At the r²SCAN with spin-orbit coupling level, Cs2RbPtAu [P3m1] shows a spin splitting at the valence edge in r2SCAN of 5 meV, a Rashba coefficient of the valence edge in r2SCAN of 0.03 eV Å, a spin splitting at the conduction edge in r2SCAN of 4 meV, a Rashba coefficient of the conduction edge in r2SCAN of 0.17 eV Å and a share of the conduction edge's spins on one axis in r2SCAN of 52 %. According to r²SCAN with spin-orbit coupling, ReIrGa2Al2 [F222] has a spin splitting at the valence edge in r2SCAN of 1 meV, a Rashba coefficient of the valence edge in r2SCAN of 0.12 eV Å, a share of the valence edge's spins on one axis in r2SCAN of 56 %, an overall share of the valence edge's spins on one axis in r2SCAN of 56 % and a spin splitting at the conduction edge in r2SCAN of 74 meV. According to r²SCAN with spin-orbit coupling, BaIn2Te4 [I422] has a spin splitting at the valence edge in r2SCAN of 1 meV, a Rashba coefficient of the valence edge in r2SCAN of 0.08 eV Å, a share of the valence edge's spins on one axis in r2SCAN of 35 %, an overall share of the valence edge's spins on one axis in r2SCAN of 35 % and a spin splitting at the conduction edge in r2SCAN of 0.000 meV. At the r²SCAN with spin-orbit coupling level, CsK2P [Fm-3m] shows a spin splitting at the valence edge in r2SCAN of 0.000 meV, a Rashba coefficient of the valence edge in r2SCAN of 0.00 eV Å, a spin splitting at the conduction edge in r2SCAN of 0.000 meV, a Rashba coefficient of the conduction edge in r2SCAN of 0.00 eV Å and a valley splitting of the valence edge in r2SCAN of 0.000 meV. At the r²SCAN with spin-orbit coupling level, NaBiS2 [C2] shows a spin splitting at the valence edge in r2SCAN of 101 meV, a spin splitting at the conduction edge in r2SCAN of 89 meV and a valley splitting of the valence edge in r2SCAN of 0.000 meV. At the r²SCAN with spin-orbit coupling level, Cs3Sn3Bi [R3c] shows a spin splitting at the valence edge in r2SCAN of 0.000 meV, a Rashba coefficient of the valence edge in r2SCAN of 0.13 eV Å, a spin splitting at the conduction edge in r2SCAN of 12 meV, a Rashba coefficient of the conduction edge in r2SCAN of 0.09 eV Å and a valley splitting of the valence edge in r2SCAN of 0.000 meV. According to r²SCAN with spin-orbit coupling, TlScS2 [P63/mmc] has a spin splitting at the valence edge in r2SCAN of 0.000 meV, a Rashba coefficient of the valence edge in r2SCAN of 0.00 eV Å, a spin splitting at the conduction edge in r2SCAN of 0.000 meV, a Rashba coefficient of the conduction edge in r2SCAN of 0.00 eV Å and a valley splitting of the valence edge in r2SCAN of 0.000 meV. At the r²SCAN with spin-orbit coupling level, antifluorite Rb2Te [Fm-3m] shows a spin splitting at the valence edge in r2SCAN of 0.000 meV, a Rashba coefficient of the valence edge in r2SCAN of 0.00 eV Å, a spin splitting at the conduction edge in r2SCAN of 0.000 meV, a Rashba coefficient of the conduction edge in r2SCAN of 0.00 eV Å and a valley splitting of the valence edge in r2SCAN of 0.000 meV. According to r²SCAN with spin-orbit coupling, Ta4Rh5Sb5 [I-4] has a spin splitting at the valence edge in r2SCAN of 4 meV, a Rashba coefficient of the valence edge in r2SCAN of 0.12 eV Å, a share of the valence edge's spins on one axis in r2SCAN of 62 %, an overall share of the valence edge's spins on one axis in r2SCAN of 37 % and a spin splitting at the conduction edge in r2SCAN of 15 meV. At the r²SCAN with spin-orbit coupling level, half-Heusler TaIrGe shows a spin splitting at the valence edge in r2SCAN of 43 meV, a Rashba coefficient of the valence edge in r2SCAN of 0.38 eV Å, a spin splitting at the conduction edge in r2SCAN of 0.000 meV, a Rashba coefficient of the conduction edge in r2SCAN of 0.01 eV Å and a valley splitting of the valence edge in r2SCAN of 0.000 meV. At the r²SCAN with spin-orbit coupling level, AgBi2AuS4 [C2/c] shows a spin splitting at the valence edge in r2SCAN of 0.000 meV, a Rashba coefficient of the valence edge in r2SCAN of 0.00 eV Å, a spin splitting at the conduction edge in r2SCAN of 0.000 meV, a Rashba coefficient of the conduction edge in r2SCAN of 0.00 eV Å and a valley splitting of the valence edge in r2SCAN of 0.000 meV. At the r²SCAN with spin-orbit coupling level, HfGeTe4 [Cmc21] shows a spin splitting at the valence edge in r2SCAN of 7 meV, a Rashba coefficient of the valence edge in r2SCAN of 0.28 eV Å, a share of the valence edge's spins on one axis in r2SCAN of 99 %, an overall share of the valence edge's spins on one axis in r2SCAN of 98 % and a spin splitting at the conduction edge in r2SCAN of 3 meV. At the r²SCAN with spin-orbit coupling level, RbNaPb2Se3 [P-1] shows a spin splitting at the valence edge in r2SCAN of 0.000 meV, a Rashba coefficient of the valence edge in r2SCAN of 0.00 eV Å, a spin splitting at the conduction edge in r2SCAN of 0.000 meV, a Rashba coefficient of the conduction edge in r2SCAN of 0.00 eV Å and a valley splitting of the valence edge in r2SCAN of 0.000 meV. At the r²SCAN with spin-orbit coupling level, PbF4 [I41/amd] shows a spin splitting at the valence edge in r2SCAN of 0.000 meV, a Rashba coefficient of the valence edge in r2SCAN of 0.00 eV Å, a spin splitting at the conduction edge in r2SCAN of 0.000 meV, a Rashba coefficient of the conduction edge in r2SCAN of 0.00 eV Å and a valley splitting of the valence edge in r2SCAN of 0.000 meV.